Computed values

Within optB88-vdW//r2SCAN+rVV10, the reaction C4H7O* + H2O → butanal + OH* at a full inhibitor layer of butanal (bound by butanal → C4H7O* + ½ H2; 3.8 per nm²) on bare Ru(0001) (1.57 nm² cell) (remark: r2SCAN+rVV10 missed its lab check on layers' densities and losses) is found to have a ΔE‡ relative to the separated reactants of 0.21 eV, a reaction energy from the separated reactants to the adsorbed products of -0.02 eV, an overall energy change of reaction from isolated reactants to isolated products of 0.58 eV and a product desorption energy of 0.60 eV. Within scalar-relativistic ωB97M-V, a two-atom system of uncharged H and Ge in free space (lowest electronic state found, relative to the separate atoms) (remark: not checked against measurements) is found to have a two-body interaction energy at 0.6 Å separation of 43.24 eV, a two-body interaction energy at 0.7 Å separation of 25.74 eV, a two-body interaction energy at 0.8 Å separation of 14.80 eV, a two-body interaction energy at 0.9 Å separation of 7.855 eV, a two-body interaction energy at 1 Å separation of 3.439 eV and a two-body interaction energy at 1.1 Å separation of 0.662 eV. gaseous RuH2F2 (name: difluorodihydridoruthenium) was studied in ωB97M-V//ωB97X-D3(BJ), where its ground-state multiplicity equals 3. Within HSE06 ΔSCF on r2SCAN geometries, a native O interstitial complexed with an interstitial H atom in ordered Hf₀.₅Zr₀.₅O₂ [Pc] (polar orthorhombic phase, Hf and Zr in alternate (001) planes, charge -1, on the O site with 2 Hf at 2.04 to 2.14 Å and 1 Zr at 2.17 Å, atom: Zr with 8 O at 2.06 to 2.31 Å, 2.2 Å from the defect) (remark: such values missed their lab check, which had only other elements) is found to have an EB(Zr 3d) − EB(Zr 3d, perfect crystal) of -0.34 eV. H2 adsorbed on Al-terminated θ-CuAl2(001) precovered with 15.7 Al per nm² (1.46 nm² cell) was studied in rev-vdW-DF2 (remark: a stray imaginary mode, so a lower structure may lie near), where its hydrogen–hydrogen bond length in the adsorbate equals 0.75 Å. Within PBEsol, amorphous-phase HfAl (melt-quenched) (remark: a learned potential made the glass) is found to have a N(EF) of 0.70 states/(eV atom) and an energy above the Cmcm crystal of 0.193 eV/atom. Within LAK on r2SCAN geometries, a Zn atom (bonded to 5 O; 3.33 Å from the defect) at an O vacancy holding one H (charge -1; as H on metal; the missing O was bonded to 2 In and 1 Zn; nearest metals In at 1.7 Å, In at 2.1 Å, Zn at 2.1 Å, In at 3.4 Å and In at 3.5 Å) in a-In–Ga–Zn–O with cation ratio In:Ga:Zn = 4:2:3 (remark: such values missed their lab check; a learned potential made the glass; metals trap two of the electrons, and in HSE06 such forms are almost never as stable as charge +1) is found to have a QCC C_Q for Zn-67 of 20.6 MHz. Mg-doped wurtzite ZnO with Mg on 33.3% of cation sites ((0001) film at +3% biaxial strain, one quasi-random Zn32Mg16O48 cell, uniform polarization reversal through the layered hexagonal structure) was studied in r2SCAN+rVV10 (remark: not checked against measurements), where its ΔEsw (switching barrier) equals 54.7 meV per formula unit and its energy offset of the reversed-polarization state from the starting state, without dopant migration equals -0.1 meV per formula unit. An O atom (bonded to 3 Ga at 1.86 to 1.95 Å) (the 3rd highest in coupling of 3 such) in amorphous Ga2O3 (defect-free, quenched sample 1) was studied in LAK on r2SCAN geometries (remark: such values missed their lab check; a learned potential made the glass), where its electric quadrupole coupling constant C_Q of the O-17 nucleus equals 4.66 MHz. Within optB88-vdW//rev-vdW-DF2, the reaction Rh(acac)(CO)* → Rh(acac)* + CO* on Rh(211) (acac: acetylacetonate) (remark: this method puts whole depositions too far uphill) is found to have a ΔEr (each adsorbed species calculated separately) of -0.17 eV. Within r2SCAN+rVV10, HfO₂ (Pca2₁) ((011) film at +1% biaxial strain, uniform polarization reversal with oxygen crossing the cation planes, through Pbcm) (remark: not checked against measurements) is found to have a ΔEsw (switching barrier) of 168.5 meV per formula unit, a spontaneous polarisation along c, taken as half the switched charge of 69.4 μC/cm2 and a spontaneous polarization in the film thickness direction of 48.5 μC/cm2. GaPtSc [Pnma] (r2SCAN structure, axes b < a < c) was studied in PBEsol + Boltzmann transport with a constant mean free path (remark: not checked against measurements), where its [ρ(B) − ρ(0)]/ρ(0) (orbital, B ⊥ J, mean of three axes, Bλ = 100 T nm) equals 2.2 %, its [ρ(B) − ρ(0)]/ρ(0) (orbital, B ⊥ J, mean of three axes, Bλ = 1000 T nm) equals 49 %, its longitudinal Lorentz-force magnetoresistance Δρ/ρ0 (three-axis mean, B × mean free path = 100 T nm) equals 0.94 % and its longitudinal Lorentz-force magnetoresistance Δρ/ρ0 (three-axis mean, B × mean free path = 1000 T nm) equals 16 %. an isolated pair of neutral Ar and Zr atoms (lowest electronic state found, relative to the separate atoms) was studied in scalar-relativistic r2SCAN (remark: not checked against measurements), where its two-body interaction energy at 0.25 Å separation equals 7844.4 eV, its two-body interaction energy at 0.3 Å separation equals 5154.3 eV, its two-body interaction energy at 0.35 Å separation equals 3595.0 eV, its two-body interaction energy at 0.4 Å separation equals 2546.0 eV, its two-body interaction energy at 0.45 Å separation equals 1809.0 eV and its two-body interaction energy at 0.5 Å separation equals 1323.4 eV. Within r2SCAN+rVV10//PBE0-D3(BJ), the gas-phase reaction CH3C(CH2)OH → CH2C(CH2)OH + H (remark: not checked against measurements) is found to have an enthalpy of reaction at 298 K of 353.1 kJ mol⁻¹. Within LAK on r2SCAN geometries, an H atom (of a hydroxyl; nearest O at 0.981 and 1.83 Å; its O has Zn at 1.93 Å (which has 4 O), Ga at 1.96 Å (5 O)) at interstitial H (charge -1; as a hydroxyl; nearest metals Ga at 2.4 Å, Zn at 2.5 Å, Zn at 2.5 Å, Zn at 2.9 Å and Ga at 3.1 Å) in amorphous InGaZnO4 of low density (5.53 g/cm³) (remark: such values missed their lab check, which had only other elements; a learned potential made the glass; it may ionize in a larger cell; metals trap two of the electrons, and in HSE06 such forms are almost never as stable as charge +1; includes a lasting rearrangement of the glass) is found to have an electric quadrupole coupling constant C_Q of the ²H nucleus of 0.237 MHz and an EFG asymmetry parameter η of 0.06. O3 adsorbed on bare Ge(100), with buckled dimers (p(2×2)) (coverage 0.78 per nm², reacted: split into O (on Ge) and O2 (on Ge), 1 O-O bond opened) was studied in RPBE-D3//r2SCAN+rVV10 (remark: the same calculation in r2SCAN+rVV10 missed its lab check; other products may be lower), where its adsorption energy with surface reaction, referenced to the gas-phase molecule (exothermic negative) equals -5.16 eV. the reaction cyclo[CH(SiCl3)CHCHCHCH]* → cyclo[CH(SiCl2)CHCHCHCH]* + Cl* on Ni/Si-terminated NiSi(010) (axes b < a < c) was studied in RPBE//rev-vdW-DF2, where its ETS − EIS, with the adsorbed reactant as initial state equals 1.58 eV and its ETS − E(gas-phase reactant) equals 0.80 eV. the surface reaction W(CH₃)* + H* → W* + CH₄* on the Si-terminated tetragonal WSi₂(112) surface was studied in harmonic transition-state theory on rev-vdW-DF2 (remark: this method missed its lab check on barriers; probably too high; only an estimate, as no saddle converged), where its log10 of the forward rate constant in s⁻¹ at 200 °C, per site at unit coverages equals 0.7, its log10 of the forward rate constant in s⁻¹ at 300 °C, per site at unit coverages equals 3.0, its log10 of the forward rate constant in s⁻¹ at 400 °C, per site at unit coverages equals 4.6 and its log10(k_rev/s⁻¹) at 300 °C, per site at unit coverages equals 9.7. Mo((CH3)3CNH)((CH3)3CN)(NH3) adsorbed on Mo/N-terminated β-Mo2N(001) was studied in optB88-vdW//rev-vdW-DF2 (remark: the same calculation in rev-vdW-DF2 missed its lab check; the program warned about an electronic state), where its ΔE_form (ref. Mo(s), CH₄(g), NH₃(g), H₂(g)) equals 2.07 eV. the gas-phase dissociation HfCl3(NEt2) → HfCl2(NEt2) + Cl was studied in B2GP-PLYP-D3(BJ)//ωB97X-D3(BJ) (remark: not checked against measurements), where its bond dissociation energy (BDE) at 0 K equals 5.38 eV. V_O near the HfO₂/Si(001) interface (1.1 Å into the amorphous HfO2 from interface 1, the upper (001) face of Si against HfO2, total charge +1, reaction: H in the O vacancy → the vacancy + H on a nearby anion) was studied in HISS (remark: one path at one site in one model; the products have a lower arrangement; not checked against measurements), where its reverse reaction barrier equals 1.32 eV and its reaction energy equals 0.40 eV. an O dangling bond on a single Ge near the GeO₂/Ge(001) interface (model 2) (4.3 Å into the amorphous GeO2 from interface 2) was studied in r²SCAN (remark: one site in one model; shallow levels aren't counted), where its q for all EF within the Ge band gap equals -1 e. A C atom (in C3H9Si; bonded to 3 H and Si; one of 3 alike) of reacted SiMe3(OMe) (split into C3H9Si (on O) and CH3O (on Mo)) on p(2×1)-O/Mo(110) (0.5 ML, threefold hollow) (coverage 0.89 per nm²) was studied in r2SCAN ΔSCF on r2SCAN+rVV10 geometries (remark: not checked against measurements; other products may be lower), where its core-level C 1s binding-energy shift (relative to C bonded to 3 H and Si in gaseous SiMe3(OMe), after adding the adsorbate-free surface's work function) equals -0.53 eV, its initial-state part of the C 1s shift (relative to C bonded to 3 H and Si in gaseous SiMe3(OMe), after adding the adsorbate-free surface's work function) equals 1.27 eV and its final-state (screening) part of the C 1s shift (relative to C bonded to 3 H and Si in gaseous SiMe3(OMe), after adding the adsorbate-free surface's work function) equals -1.80 eV. Within ωB97M-V//ωB97X-D3(BJ), the gas-phase dissociation WPhF5 → WPhF4 + F (remark: not checked against measurements) is found to have a bond dissociation energy (BDE) at 0 K of 3.98 eV. Cl atom loss from gaseous SnOCl to form SnO was studied in ωB97M-V//ωB97X-D3(BJ) (remark: not checked against measurements), where its bond dissociation energy (BDE) at 0 K equals 2.01 eV. Within r²SCAN, an O atom (bonded to 2 In, 1 Ga and 1 Zn at 1.88 to 2.34 Å) in amorphous In-Ga-Zn oxide (In:Ga:Zn = 2:1:2) (defect-free, quenched sample 2) (remark: such values missed their lab check; a learned potential made the glass) is found to have an electric quadrupole coupling constant C_Q of the O-17 nucleus of 1.71 MHz and an EFG asymmetry parameter η of 0.39. Within r2SCAN on r2SCAN+rVV10 geometries, the reaction Si-C + HBr → Si-Br + H-C of one molecule with one Si-C bond in non-crystalline SiCN hydrogenated to 39 at.% H (cell formula Si₃₆N₂₂C₂₈H₅₄) (lowest found in a search over such bonds) (remark: the same calculation in r2SCAN+rVV10 missed its lab check on reaction energies; the glass is a bond-switching model) is found to have an energy of the product minus that of the free molecule plus the empty glass of -1.29 eV. Within LDA, perovskite CaTiO3 with 2 N for O and 1 O vacancy in 8 formula units (lowest arrangement found, stress-free, space group P1, pseudocubic axes a ≤ b ≤ c, single domain at 0 K and fixed strain) (remark: the same calculation in r2SCAN+rVV10 missed its lab check; the cell is polar, so this may be a frozen ferroelectric's response; r2SCAN+rVV10 overestimates undoped CaTiO3's permittivity) is found to have an average static dielectric constant of 111, a static κ along the a axis of 90.9, an εb(0) of 82.3 and a c-axis static κ of 161. Ca/Si co-substituted wurtzite AlN with cation-site fractions of 12.5% Ca and 12.5% Si (stress-free, one quasi-random Al36Ca6Si6N48 cell) was studied in LDA (remark: the same calculation in r2SCAN+rVV10 missed its lab check), where its high-frequency dielectric constant perpendicular to the c axis equals 4.74 and its optical dielectric constant along the c-axis equals 4.88. gaseous ZrMe (name: methylzirconium) was studied in B2GP-PLYP-D3(BJ)//ωB97X-D3(BJ) (remark: not checked against measurements; spin-contaminated), where its first VDE of the corresponding monoanion equals 0.66 eV. Within r²SCAN, a Ga atom (bonded to 4 O; 3.34 Å from the defect) at interstitial H (charge -1; as a hydroxyl; nearest metals In at 2.6 Å, In at 2.7 Å, Ga at 2.8 Å, In at 2.8 Å and In at 3.0 Å) in indium gallium oxide (amorphous, 1 In per 1 Ga) (remark: not checked against measurements; a learned potential made the glass; the structure isn't a minimum in HSE06; metals trap two of the electrons, and in HSE06 such forms are almost never as stable as charge +1; includes a lasting rearrangement of the glass; without the cell's charged background, about 0.2 eV higher per unit of positive charge; with the core hole its sign may differ) is found to have an initial-state Ga 1s binding energy relative to the average for gallium in the defect-free film of -0.05 eV and an initial-state contribution to the Ga 1s binding energy shift, referenced to the same atom with no defect present of -0.12 eV. Within B3LYP-D4/C-PCM with no outer waters, the aqueous species Cu(SO₄)₂(H₂O)₄²⁻ (octahedral, doublet, ligand bound by 2 sulfuryl O; ligand, in any protonation state: sulfate) is found to have a bond length from Cu to the ligand's sulfuryl O of 1.983 Å, a shortest bond distance between copper and an aqua ligand of 2.051 Å and a longest Cu–water bond distance of 2.418 Å.